{"formula": "otherwise H-covered Si(001)-2×1 with unrebonded SB steps", "case": "reaction GeH2(g) → GeH2* (addition to dangling bonds; the Ge atom bridges the two sites) at two neighbouring atoms of a step's edge (bare Si and bare Si), 4.73 nm² cell", "xc": "r2SCAN+rVV10", "difference in zero-point energy between the product and the separated reactants (product minus reactants) [eV]": 0.15}